Within rev-vdW-DF2//r²SCAN+rVV10, the reaction [C6H6N]* + GaMe3 → Me* + [C6H6N]GaMe2 (GaMe3 = trimethylgallium) at a full inhibitor layer of aniline (bound by aniline + OH* → C6H6N* + H2O; 4.2 per nm²), less one molecule per cell, on amorphous HfO2 with 6.7 OH per nm² (1.19 nm² cell) (remark: not checked against measurements; from a constrained structure, not a true saddle; one patch of a glass that a learned potential made; the products lie above the transition state) is found to have a saddle-point energy relative to the isolated reactants of 0.66 eV.
Within RPBE//r²SCAN+rVV10, the reaction 2 PC6H6O3* → PC6H6O2* + PC6H5O3* + HO* at a full inhibitor layer of phenylphosphonic acid (bound by PhPO3H2 → PC6H6O3* + ½ H2; 4.5 per nm²) on bare TiN(100) (1.78 nm² cell) (remark: r2SCAN+rVV10 missed its lab check on layers' densities and losses; a higher saddle may lie on the way; other bonds change too) is found to have a reaction barrier of 1.77 eV.
Within transition-state theory on ωB97M-V//r²SCAN+rVV10, the reaction MoH2(C5H5)* + H2 → MoH3* + CpH on hydroxylated monoclinic ZrO2(-111), with 4.5 bridging OH per nm², carrying the product of O-H* + MoCp2H2 → O-MoH2(C5H5)* + CpH (in-plane cell area 1.33 nm², pressure of the gas 10 Pa) (remark: not checked against measurements) is found to have an Arrhenius-form activation energy for release of the gaseous product from the surface at 250 °C of 1.18 eV and a log10(k_des/s⁻¹) of the gaseous product at 250 °C of 6.6.
Within transition-state theory on r²SCAN+rVV10, the reaction Mo(NMe2)3* + H2 → MoH(NMe2)2* + HNMe2 on methylated amorphous SiO2 (a model of SiOCH), with 2.8 Si-CH3 and 1.4 OH per nm², carrying the product of O-H* + Mo(NMe2)4 → O-Mo(NMe2)3* + HNMe2 (in-plane cell area 1.45 nm², pressure of the gas 10 Pa) (remark: not checked against measurements; a bond of the adsorbed molecule is much longer than in the gas; one patch of a glass that a learned potential made; the reference surface isn't in its lowest form; the reference surface relaxed to a lower form; the slab may have a lower form) is found to have an activation energy for reaction out of the adsorbed state from the Arrhenius equation at 250 °C of 1.15 eV, a log₁₀ of the Arrhenius prefactor for the surface reaction starting from the adsorbed state, in s⁻¹, at 250 °C of 12.9 and a log10 of the first-order rate constant for reaction of the adsorbed species, in s⁻¹, at 250 °C of 1.8.
The reaction Ta(NtBu)(NMe2)3 → Ta(NtBu)(NMe2)2* + NMe2* (Ta(NtBu)(NMe2)3 = (tert-butylimido)tris(dimethylamido)tantalum) at a full inhibitor layer of butanethiol (bound by BuSH → C4H9S* + ½ H2; 5.9 per nm²), less one molecule per cell, on bare (110) face of molybdenum (in-plane cell area 1.54 nm², pressure of the gas 10 Pa) was studied in transition-state theory on r²SCAN+rVV10 (remark: not checked against measurements; from a constrained structure, not a true saddle; its electronic state is in doubt; the inhibitors move aside, over an unknown barrier; with estimated vibrations), where its log₁₀ of the Arrhenius prefactor for the surface reaction starting from the adsorbed state, in s⁻¹, at 250 °C equals 9.7 and its log10 of the first-order rate constant for reaction of the adsorbed species, in s⁻¹, at 250 °C equals -47.9.
Within transition-state theory on optB88-vdW//r²SCAN+rVV10, the reaction [C4H9S]* + Hf(NMe2)4 → NMe2* + [C4H9S]Hf(NMe2)3 (Hf(NMe2)4 = tetrakis(dimethylamido)hafnium) at a full inhibitor layer of butanethiol (bound by BuSH → C4H9S* + ½ H2; 7.0 per nm²) on bare (111) face of rhodium (in-plane cell area 0.99 nm², pressure of the gas 10 Pa) (remark: not checked against measurements; a surface atom is drawn up, over an unknown barrier; an inhibitor lifts off the surface, over an unknown barrier; from a constrained structure, not a true saddle; its electronic state is in doubt; r2SCAN+rVV10's magnetism here may be an artefact; with estimated vibrations) is found to have an activation energy for reaction out of the adsorbed state from the Arrhenius equation at 250 °C of 3.31 eV, a log10 of the first-order rate constant for reaction of the adsorbed species, in s⁻¹, at 250 °C of -23.4 and a log10 of the reactive sticking probability at 250 °C of -36.5.
The reaction MoCl5 → MoCl4* + Cl* at a full inhibitor layer of 1,2-ethanedithiol (bound by ethanedithiol → C2H5S2* + ½ H2; 3.4 per nm²), less one molecule per cell, on bare (110) face of tungsten (lateral cell area: 1.48 nm²) was studied in r²SCAN+rVV10 (remark: an unconfirmed saddle; other bonds change too; the inhibitors move aside, over an unknown barrier), where its transition-state Mo–Cl distance (reacting atoms) equals 3.54 angstrom, its transition-state Mo–W distance (reacting atoms) equals 2.92 angstrom and its transition-state Cl–W distance (reacting atoms) equals 2.37 angstrom.
The reaction pyridine → C5H4N* + H* (by C-H scission, on the surface's metal atoms) on bare cubic TaN(100), distorted (1.54 nm² cell, gas at 10 Pa) was studied in transition-state theory on r²SCAN+rVV10 (remark: this method missed its lab check on sticking probabilities; a structure isn't fully relaxed; assumes that the H is carried off; its electronic state is in doubt; the ideal slab's distortion is peculiar to this cell), where its base-10 logarithm of the per-site net rate in s⁻¹ at 150 °C, assuming no competing reactions equals -1.1, its base-10 logarithm of the per-site net rate in s⁻¹ at 250 °C, assuming no competing reactions equals 1.8, its base-10 logarithm of the per-site net rate in s⁻¹ at 350 °C, assuming no competing reactions equals 3.7 and its base-10 logarithm of the per-site net rate in s⁻¹ at 450 °C, assuming no competing reactions equals 4.3.
The reaction Mo(cht)(CO)2* + H2 → Mo(cht)(CO)(H2)* + CO on amorphous MoO3 with 4.1 OH per nm² (a model of molybdenum's native oxide), carrying the product of Mo(cht)(CO)3 → Mo(cht)(CO)2* + CO (lateral cell area: 1.46 nm²) was studied in optB88-vdW//r²SCAN+rVV10 (remark: not checked against measurements; from a constrained structure, not a true saddle; one patch of a glass that a learned potential made; the precursor's own reaction is doubtful), where its saddle-point energy relative to the isolated reactants equals 0.57 eV.
The reaction Ge-H* + SiCl4 → Ge-SiCl3* + HCl on Ge(100)-(2×1), with one H on each dimer atom (1.28 nm² cell, gas at 10 Pa) was studied in transition-state theory on ωB97M-V//r²SCAN+rVV10 (remark: r2SCAN+rVV10 missed its lab check on sticking probabilities; with estimated vibrations), where its base-10 logarithm of the per-site net rate in s⁻¹ at 150 °C, assuming no competing reactions equals -19.2, its base-10 logarithm of the per-site net rate in s⁻¹ at 250 °C, assuming no competing reactions equals -15.4, its base-10 logarithm of the per-site net rate in s⁻¹ at 350 °C, assuming no competing reactions equals -12.9 and its base-10 logarithm of the per-site net rate in s⁻¹ at 450 °C, assuming no competing reactions equals -11.0.
The reaction [C4H9S]* + Cu(hfac)2 → hfac* + [C4H9S]Cu(hfac) (Cu(hfac)2 = bis(hexafluoroacetylacetonato)copper) at a full inhibitor layer of butanethiol (bound by BuSH → C4H9S* + ½ H2; 6.1 per nm²), less one molecule per cell, on bare (111) face of copper (lateral cell area: 1.48 nm²) was studied in rev-vdW-DF2//r²SCAN+rVV10 (remark: not checked against measurements; a surface atom is drawn up, over an unknown barrier; from a constrained structure, not a true saddle), where its saddle-point energy relative to the isolated reactants equals 1.44 eV.
Within transition-state theory on optB88-vdW//r²SCAN+rVV10 (no better than guessing on published processes), the initial uptake of Si3H8 with no inhibitor on clean Ge(100)-p(2×2) with buckled dimers vs. amorphous SiO2 with 4.1 OH/nm² (precursor partial pressure 10 Pa) (remark: r2SCAN+rVV10 missed its lab check on sticking probabilities; first steps on ideal surfaces, not a film's selectivity; one patch of a glass that a learned potential made; the limits are for a further step that takes 1 s or no time; the slab has a lower form; this approach missed its lab check on selectivity) is found to have a lower bound on log10 of the uptake rate on bare germanium relative to SiO2 at 500 °C of 3.5, a lower bound on log10 of the uptake rate on bare germanium relative to SiO2 at 600 °C of 2.3, an upper bound on log10 of the ratio of the uptake rate on bare Ge to that on SiO2 at 500 °C of 5.6 and an upper bound on log10 of the ratio of the uptake rate on bare Ge to that on SiO2 at 600 °C of 5.0.
The reaction Hf(NMe2)4 → C8H23HfN4* + H* (by C-H scission; Hf(NMe2)4 = tetrakis(dimethylamido)hafnium) at a full inhibitor layer of pentanenitrile (bound by BuCN → C5H8N* + ½ H2; 2.5 per nm²) on bare (0001) face of ruthenium (in-plane cell area 1.57 nm², pressure of the gas 10 Pa) was studied in transition-state theory on rev-vdW-DF2//r²SCAN+rVV10 (remark: not checked against measurements; assumes that the H is carried off; with estimated vibrations), where its base-10 logarithm of the per-site net rate in s⁻¹ at 150 °C, assuming no competing reactions equals -4.3, its base-10 logarithm of the per-site net rate in s⁻¹ at 250 °C, assuming no competing reactions equals -4.8 and its base-10 logarithm of the per-site net rate in s⁻¹ at 350 °C, assuming no competing reactions equals -5.1.
The initial uptake of tetrakis(ethylmethylamido)hafnium with no inhibitor on bare Cu(111) versus α-cristobalite SiO2(101) with 4.9 NH2 per nm² (precursor partial pressure 10 Pa) was studied in transition-state theory on rev-vdW-DF2//r²SCAN+rVV10 (no better than guessing on published processes) (remark: this method missed its lab check on sticking probabilities; first steps on ideal surfaces, not a film's selectivity; the slab has a lower form; this approach missed its lab check on selectivity; uptake on Cu(111) may be too high), where its log10 of the uptake rate on Cu(111) over that on aminated cristobalite (150 °C) equals 5.6, its log10 of the uptake rate on Cu(111) over that on aminated cristobalite (250 °C) equals 5.9 and its log10 of the uptake rate on Cu(111) over that on aminated cristobalite (350 °C) equals 5.3.
The reaction [C4H9O3P]H* + MoO2Cl2 → [C4H9O3P]MoO2Cl* + HCl at a full inhibitor layer of butylphosphonic acid (bound by BuPO3H2 + OH* → PC4H10O3* + H2O; 1.4 per nm²), less one molecule per cell, on W native oxide, modeled as a-WO3 with 4.1 OH/nm² (in-plane cell area 1.46 nm², pressure of the gas 10 Pa) was studied in transition-state theory on optB88-vdW//r²SCAN+rVV10 (remark: not checked against measurements; a chelated product may be lower; a lower path may exist; from a constrained structure, not a true saddle; one patch of a glass that a learned potential made; the products lie above the transition state; the separated products may be too high; with estimated vibrations), where its base-10 logarithm of the per-site net rate in s⁻¹ at 250 °C, assuming no competing reactions equals -0.8, its base-10 logarithm of the per-site net rate in s⁻¹ at 400 °C, assuming no competing reactions equals -0.1 and its base-10 logarithm of the per-site net rate in s⁻¹ at 550 °C, assuming no competing reactions equals 0.2.
Within r²SCAN+rVV10, the reaction O-H* + MoCl5 → O-MoCl4* + HCl at a full inhibitor layer of (dimethylamino)trimethylsilane (bound by SiMe3(NMe2) + H* → SiC3H9* + C2H7N; 3.3 per nm²), less one molecule per cell, on Si0.5Ge0.5(100) terminated with OH on the Si atom and H on the Ge atom of every dimer, on alternate sides of the row (lateral cell area: 1.22 nm²) (remark: an electron may have moved between the precursor and the surface; one random arrangement of the alloy) is found to have a transition-state H–Cl distance (reacting atoms) of 1.39 angstrom, a transition-state Mo–O distance (reacting atoms) of 2.09 angstrom, a transition-state O–H distance (reacting atoms) of 1.49 angstrom and a transition-state Mo–Cl distance (reacting atoms) of 2.66 angstrom.
Within optB88-vdW//r²SCAN+rVV10, the reaction Mo(cht)(CO)3 → C10H7MoO3* + H* (by C-H scission, and then H2O leaves to the gas, taking the surface's OH with it; Mo(cht)(CO)3 = tricarbonyl(cycloheptatriene)molybdenum) on wurtzite-structure (B4) CoO(0001) with 5.7 bridging OH per nm², standing in for the native oxide of cobalt (lateral cell area: 1.40 nm²) (remark: r2SCAN+rVV10 missed its lab check on barriers; a lower path may exist; this method nearly closes the oxide's gap) is found to have a saddle-point energy relative to the isolated reactants of 0.17 eV.
The reaction N-[C6H12BO2]* + Ru(EtCp)2 → N-Ru(EtCp)* + [C6H12BO2]EtCp (Ru(EtCp)2 = bis(ethylcyclopentadienyl)ruthenium) at a full inhibitor layer of pinacolborane (bound by HBpin + H* → BC6H12O2* + H2; 1.7 per nm²) on amorphous Si3N4 with 4.3 NH2 and 4.3 NH per nm² (1.16 nm² cell, gas at 10 Pa) was studied in transition-state theory on HSE06-D3(BJ)//r²SCAN+rVV10 (remark: not checked against measurements; from a constrained structure, not a true saddle; its edge-sharing tetrahedra may be unusually reactive; one patch of a glass that a learned potential made; the slab has a lower form; with estimated vibrations), where its log10 of the first-order rate constant for reaction of the adsorbed species, in s⁻¹, at 250 °C equals -48.6.
The reaction MoCl5 → MoCl4* + Cl* at a full inhibitor layer of trimethoxy(propyl)silane (bound by Si(nPr)(OMe)3 → SiC6H15O3* + ½ H2; 1.4 per nm²), less one molecule per cell, on bare (0001) face of cobalt (in-plane cell area 1.47 nm², pressure of the gas 10 Pa) was studied in transition-state theory on r²SCAN+rVV10 (remark: not checked against measurements; an unconfirmed saddle; with estimated vibrations), where its log₁₀ of the Arrhenius prefactor for the surface reaction starting from the adsorbed state, in s⁻¹, at 400 °C equals 13.2 and its log10 of the first-order rate constant for reaction of the adsorbed species, in s⁻¹, at 400 °C equals 12.5.
The reaction O-H* + SiCl4 → O-SiCl3* + HCl on a-Al2O3 (7.2 OH/nm²) (lateral cell area: 1.11 nm²) was studied in r²SCAN+rVV10 (remark: this method missed its lab check on barriers; a lower path may exist; an adduct forms first, over the path's highest saddle; one patch of a glass that a learned potential made; other bonds change too; the slab has a lower form), where its transition-state energy (relative to the separated reactants, after an earlier step) equals -0.72 eV.
The reaction RuCp2 → Ru(C5H5)* + C5H5* (RuCp2 = bis(cyclopentadienyl)ruthenium) on bare TiC(100) (1.21 nm² cell, gas at 10 Pa) was studied in transition-state theory on optB88-vdW//r²SCAN+rVV10 (remark: r2SCAN+rVV10 missed its lab check on sticking probabilities; a lower path may exist; a structure isn't fully relaxed; the path was followed in a higher electronic state; with estimated vibrations), where its log10 of the first-order rate constant for reaction of the adsorbed species, in s⁻¹, at 250 °C equals -6.4.
Within transition-state theory on r²SCAN+rVV10, the reaction MoOCl3* + H2 → MoHCl3(OH)* on Cu2O(100) with 5.6 μ-OH/nm² (a copper native-oxide model) bearing the O-MoOCl3* product of O-H* + MoOCl4 → O-MoOCl3* + HCl (in-plane cell area 1.43 nm², pressure of the gas 10 Pa) (remark: not checked against measurements; the precursor's own reaction is doubtful; with estimated vibrations) is found to have a log₁₀ of the Arrhenius prefactor for the surface reaction starting from the adsorbed state, in s⁻¹, at 250 °C of 9.7 and a log10 of the first-order rate constant for reaction of the adsorbed species, in s⁻¹, at 250 °C of -5.0.